Simulation summary

## clean anatase-TiO2(101) slab, F atom (bonded to C; one of 5 alike) of intact adsorbed hexafluoroacetylacetone (enol), θ = 0.86 nm⁻²
r2SCAN on r2SCAN+rVV10 geometries results
remark: at best metastable, as a reacted form is lower
Bader charge of F (ground state): -0.65 e
Bader charge of F (with the core hole, counting its charge): 0.08 e
adsorbate's gain of Bader electrons with the core hole (which overstates the charge transfer): 0.19
range of the initial-state F 1s shifts over the like atoms (highest less lowest): 0.53 eV

## monoclinic HfO2(-111) fluorinated to 18.3 F atoms/nm², F atom (in a molecule with no bond to the surface; bonded to Cl; F-Cl 1.63 Å) of intact adsorbed ClF3, θ = 0.76 nm⁻²
r2SCAN on r2SCAN+rVV10 geometries results
remark: the surface is metastable, as it has a lower form; partly dissociated, with a bond stretched by over 18%; a bond of the surface opens
Bader charge of F (ground state): -0.39 e